When the palladium tin silicide Pd5SnSi (P4/mmm, tetragonal) is calculated with DFT-HSE06, the computed energy gap including spin-orbit interaction is 0.00 eV.
When intermetallic La12Co6Pt (Im-3, cubic) is calculated with DFT-r2SCAN, the computed energy gap including spin-orbit interaction is 0.00 eV.
When SrMg2Ir2 (I4/mmm) is calculated with DFT-HSE06, the computed energy gap including spin-orbit interaction is 0.00 eV.
We ran DFT-HSE06 on CsInH (R-3m) and found that its computed energy gap including spin-orbit interaction is 0.11 eV and its computed minimum direct band gap with spin-orbit coupling is 0.19 eV.
When intermetallic CaPtBi (P6_3mc, hexagonal) is calculated with DFT-r2SCAN, the computed energy gap including spin-orbit interaction is 0.00 eV.
When La2Pt4GaP3 (P-4m2) is calculated with DFT-HSE06, the computed energy gap including spin-orbit interaction is 0.00 eV.
We ran DFT-r2SCAN on Rb2InAt6O18 (R-3) and found that its computed energy gap including spin-orbit interaction is 0.00 eV.
We ran DFT-r2SCAN on the strontium platinum aluminum phosphide Sr2Pt6AlP (R-3m, rhombohedral) and found that its computed energy gap including spin-orbit interaction is 0.00 eV.
When the magnesium palladium telluride MgPd5Te (P4/mmm, tetragonal) is calculated with DFT-HSE06, the computed energy gap including spin-orbit interaction is 0.00 eV.
When intermetallic Au7Zn2Ga (C2/c, monoclinic) is calculated with DFT-r2SCAN, the computed energy gap including spin-orbit interaction is 0.00 eV.
We ran DFT-HSE06 on SnTe2 (R-3m) and found that its computed energy gap including spin-orbit interaction is 0.00 eV.
When the calcium bismuth oxide Ca6BiO8 (Fm-3m, cubic) is calculated with DFT-r2SCAN, the computed energy gap including spin-orbit interaction is 0.00 eV.
When the nickel platinum telluride Ni2PtTe6 (C2/m, monoclinic) is calculated with DFT-HSE06, the computed energy gap including spin-orbit interaction is 0.00 eV.
When La5AsTe5 (C2/m, monoclinic) is calculated with DFT-HSE06, the computed energy gap including spin-orbit interaction is 0.00 eV.
When Sr2AgAuBi2 (P-6m2) is calculated with r²SCAN+rVV10, the computed energy gap including spin-orbit interaction is 0.00 eV.
We ran DFT-r2SCAN on PtY8Se3S4 (R-3m, rhombohedral) and found that its computed energy gap including spin-orbit interaction is 0.00 eV.